{"compound": "tetragonal CaZn2In", "space_group": "#123", "method": "AM05", "remark": "doubtful", "average electron speed at the Fermi level [10⁵ m/s]": 7.924}